Q: What does r2SCAN shifted to the HSE06 gap give for LaGa2AlS6 (space group C2/c)?
A: The refractive index along the b axis at 589 nm is 2.41, the refractive index for 589 nm light polarised at an angle of 12° to the a-axis is 2.43 and the index of refraction at 589 nm for light polarized 13° from the c-axis is 2.51.

Q: What does r2SCAN shifted to the HSE06 gap give for Bi$_4$MgO$_8$ (space group P-1)?
A: The refractive index at 589 nm in a direction 45° from the b axis is 2.71, the index of refraction at 589 nm for light polarized 34° from the c-axis is 2.93 and the refractive index for 589 nm light polarised at an angle of 12° to the a-axis is 3.21.

Q: What does r2SCAN+rVV10 shifted to the HSE06 gap give for C$_{19}$H$_{14}$N$_2$O$_4$ (space group P-1)?
A: The index of refraction at 589 nm for light polarized 43° from the c-axis is 1.56, the refractive index for 589 nm light polarised at an angle of 44° to the a-axis is 2.12 and the index of refraction at 589 nm for light polarized 47° from the c-axis is 3.24.

Task: estimate the r2SCAN shifted to the HSE06 gap result for Fr$_3$PtO$_4$ (space group I4/mmm).
Answer: refractive index at 589 nm (E ⊥ c) 2.84 and refractive index along the c axis at 589 nm 2.16